MgCd3Zn2Se6 (space group P3m1), +2.4% biaxial strain in the (11-20) plane | HSE06 | lowest optical phonon at the zone centre (negative if imaginary) 24.59 cm⁻¹
NbRh2Al (space group Fm-3m) | LDA (remark: doubtful) | lowest optical phonon at the zone centre (negative if imaginary) 51.03 cm⁻¹